Simulation summary

KCdNpCl6 (P-31c) / r2SCAN+U / VBM-referenced center of mass of the occupied Np 5f partial DOS -0.21 eV / chlorine 3p occupation number per atom 5.5 / VBM-referenced center of mass of the occupied Cl 3p partial DOS -2.98 eV
rubidium cerium selenide RbCeSe4 (P4/nbm, no. 125) / r2SCAN+rVV10 / VBM-referenced center of mass of the occupied Se 4p partial DOS -3.17 eV
Cs3Sb2I6Br3 (P-3m1) / r2SCAN+rVV10 / VBM-referenced center of mass of the occupied I 5p partial DOS -1.81 eV / bromine 4p occupation number per atom 5.5 / VBM-referenced center of mass of the occupied Br 4p partial DOS -2.30 eV
cesium calcium uranium sulfide Cs3Ca2US6 (C2/m, no. 12) / r2SCAN+rVV10 / VBM-referenced center of mass of the occupied S 3p partial DOS -1.70 eV
barium bismuth selenide Ba3Bi2Se6 (C2/m, no. 12) / r2SCAN+rVV10 / VBM-referenced center of mass of the occupied Se 4p partial DOS -1.39 eV
thallium chromium tin bromide TlCrSnBr6 (P312, no. 149) / r2SCAN+U+rVV10 / VBM-referenced center of mass of the occupied Sn 5s partial DOS -4.91 eV / tin 5p occupation number per atom 1.4 / bromine 4p occupation number per atom 5.4 / VBM-referenced center of mass of the occupied Br 4p partial DOS -2.47 eV
Rb2Sb2Se6Sn (P-3, no. 147) / r2SCAN+rVV10 / VBM-referenced center of mass of the occupied Sb 5s partial DOS -8.39 eV / antimony 5p occupation number per atom 2.7 / selenium 4p occupation number per atom 4.6 / VBM-referenced center of mass of the occupied Se 4p partial DOS -1.94 eV
rubidium thallium beryllium chloride RbTlBeCl4 (P21/m, no. 11) / r2SCAN+rVV10 / VBM-referenced center of mass of the occupied Cl 3p partial DOS -1.45 eV
AgGeLa3Te7 (P63, no. 173) / r2SCAN+rVV10 / VBM-referenced center of mass of the occupied Ge 4s partial DOS -9.30 eV / germanium 4p occupation number per atom 2.4 / tellurium 5s occupation number per atom 1.7 / VBM-referenced center of mass of the occupied Te 5s partial DOS -10.77 eV / tellurium 5p occupation number per atom 4.4 / VBM-referenced center of mass of the occupied Te 5p partial DOS -2.22 eV
silver bismuth sulfide AgBiS2 (R-3m, no. 166) / r²SCAN / VBM-referenced center of mass of the occupied S 3p partial DOS -3.10 eV
CsBe2UCl8 (R-3) / r2SCAN+U / VBM-referenced center of mass of the occupied Cl 3p partial DOS -3.72 eV
Mo2S4Se2W (P3m1, no. 156) / r2SCAN+rVV10 / VBM-referenced center of mass of the occupied S 3p partial DOS -4.06 eV